Simulation summary

RuMnO4 in No. 47, (001) plane strained biaxially by -3%, remaining dimensions unchanged by DFT-PBEsol -> calculated band gap 0.00 eV
ScN in Fm-3m, on the lattice of TiN by DFT-PBEsol -> calculated band gap 0.00 eV [observed: unstrained ScN (Fm-3m): band gap 0.9 eV]
ScAlN2 in No. 156, [11-20] axis strained uniaxially by +2.4% by DFT-HSE06 -> calculated band gap 4.34 eV
WMoO6 in No. 38, under biaxial strain of -2% in the (001) plane by DFT-PBEsol -> calculated band gap 1.59 eV
Ga2CO in P3m1 by DFT (LDA) -> calculated band gap 0.00 eV
GeSiN2O in No. 4, under biaxial strain of -1.5% in the (100) plane by HSE06@PBE -> calculated band gap 5.30 eV
InGa3SeS3 in No. 156, [0001] axis strained uniaxially by -2% by r2SCAN0 -> calculated band gap 2.82 eV
B5P3As2 in No. 160, (0001) plane strained biaxially by +3%, remaining dimensions unchanged by DFT (LDA) -> calculated band gap 1.06 eV
PbMgSe2 in R-3m, at 1 GPa by DFT-PBEsol -> calculated band gap 0.58 eV
wurtzite AlSb by DFT-HSE06 -> calculated band gap 1.48 eV [observed: AlSb (F-43m): band gap 1.58 eV (indirect)]
C15 ScAl2 in Fd-3m, at 3 GPa by DFT-r2SCAN -> calculated band gap 0.00 eV [observed: ScAl2 (C15 (Cu2Mg type), Fd-3m) at ambient pressure: band gap 0 eV (a metal, no gap)]
AlCNi3 in No. 221 by rev-vdW-DF2 -> calculated band gap 0.00 eV
atokite (Pd3Sn), [111] axis strained uniaxially by +0.5% by DFT-HSE06 -> calculated band gap 0.00 eV
RuIr2Co in C2/m by TPSS -> calculated band gap 0.00 eV
RbOH in Cmcm, +1.5% shear strain between [010] and [001] by optB86b-vdW -> calculated band gap 3.18 eV
Ni3Cu3Sn2 in No. 38, under biaxial strain of +1.2% in the (001) plane by DFT-PBE -> calculated band gap 0.00 eV